YPaV2O8 in I-4m2 by r2SCAN => in-plane (ab) hole effective mass 2.2 m₀
monoclinic C13H10Cl2N2O in C2/c by r²SCAN+rVV10 => hole effective mass along b 4.2 m₀, hole mass along an axis tilted 24° from [101] 10 m₀
KCaTiBr6 in C2/c by r²SCAN+U+rVV10 => hole effective mass at 5 degrees from the crystallographic a direction 5.0 m₀, hole effective mass along b 14 m₀, hole effective mass mh* at 5° from the (001) normal 21 m₀
triclinic MgFeVP4O14 in P1 by r²SCAN+U => effective mass of holes at 19° to the ac-plane normal 32 m₀